With r2SCAN+rVV10, we obtain for polar orthorhombic (Pca21) ZrO2 with Mg on 6.25% of the cation sites and Ta on 12.5% of the cation sites (cell relaxed to zero stress, single Zr26Ta4Mg2O64 SQS, all units switched together through Pbcm, oxygen penetrating the cation planes) (remark: this method missed its lab check; real films switch at far lower fields) an intrinsic coercive field from the path's steepest slope (forward) of 14.3 MV/cm and an intrinsic coercive field from the path's steepest slope (backward) of 15.7 MV/cm.

With r2SCAN, we obtain for wurtzite-structure Al0.75Sc0.25N with 6.25% cation-site occupancy by zirconium and 2.08% charge-compensating metal-site vacancies ((0001) film, -3% biaxial strain, Al32Sc12Zr3N48 SQS cell, homogeneous polarization switching via the h-BN-like structure) (remark: the same calculation in r2SCAN+rVV10 missed its lab check; real films switch at far lower fields) an intrinsic coercive field from the path's steepest slope (forward) of 32.8 MV/cm and an intrinsic coercive field from the path's steepest slope (backward) of 32.6 MV/cm.

With r2SCAN+rVV10, we obtain for polar orthorhombic (Pca21) Hf0.5Zr0.5O2 with Sc on 12.5% of the cation sites and compensating vacancies on 3.12% of the O sites (uniform switching with polar-spacer interchange, (111) film, ε_biax = 0%, one quasirandom Hf14Zr14Sc4O62 cell) (remark: this method missed its lab check; real films switch at far lower fields) an intrinsic coercive field from the path's steepest slope (forward) of 7.2 MV/cm and an intrinsic coercive field from the path's steepest slope (backward) of 4.5 MV/cm.

Calculations on Ti-alloyed polar Pca2₁ Hf0.75Zr0.25O2 with Ti on 6.25% of cation sites (cell relaxed to zero stress, single Hf23Zr7Ti2O64 SQS, all units switched together through Pbcm, oxygen penetrating the cation planes) with LDA (remark: the same calculation in r2SCAN+rVV10 missed its lab check; real films switch at far lower fields) yield an intrinsic coercive field from the path's steepest slope (forward) of 17.1 MV/cm and an intrinsic coercive field from the path's steepest slope (backward) of 17.1 MV/cm.

With r2SCAN+rVV10, we obtain for polar orthorhombic (Pca21) HfO2 with Lu on 6.25% of the cation sites and compensating vacancies on 1.56% of the O sites (uniform switching with polar-spacer interchange, (111) film, ε_biax = +2%, one quasirandom Hf30Lu2O63 cell) (remark: this method missed its lab check; another path to the same state is lower; real films switch at far lower fields) an intrinsic coercive field from the path's steepest slope (forward) of 15.9 MV/cm and an intrinsic coercive field from the path's steepest slope (backward) of 14.5 MV/cm.

Calculations on wurtzite AlN with Ca on 16.7% of the cation sites and Hf on 16.7% of the cation sites ((0001) film at +2% biaxial strain, one quasi-random Al32Ca8Hf8N48 cell, uniform polarization reversal through the layered hexagonal structure) with r2SCAN+rVV10 (remark: this method missed its lab check; real films switch at far lower fields) yield an intrinsic coercive field from the path's steepest slope (forward) of 20.5 MV/cm and an intrinsic coercive field from the path's steepest slope (backward) of 20.7 MV/cm.

Calculations on polar orthorhombic (Pca21) HfO2 with Sr on 3.12% of the cation sites and Ta on 6.25% of the cation sites (cell relaxed to zero stress, single Hf29Ta2SrO64 SQS, all units switched together through Pbcm, oxygen penetrating the cation planes) with r2SCAN (remark: the same calculation in r2SCAN+rVV10 missed its lab check; real films switch at far lower fields) yield an intrinsic coercive field from the path's steepest slope (forward) of 18.9 MV/cm and an intrinsic coercive field from the path's steepest slope (backward) of 20.0 MV/cm.

With r2SCAN, we obtain for polar Pca2₁ HfO2 with cation-site Sc and anion-site H fractions of 3.12% and 1.56% respectively (all stresses relaxed to zero, one SQS model Hf31ScO63H, homogeneous (not domain-wall) switching with polar and spacer layers swapped) (remark: the same calculation in r2SCAN+rVV10 missed its lab check; another path to the same state is lower; real films switch at far lower fields) an intrinsic coercive field from the path's steepest slope (forward) of 18.4 MV/cm and an intrinsic coercive field from the path's steepest slope (backward) of 18.5 MV/cm.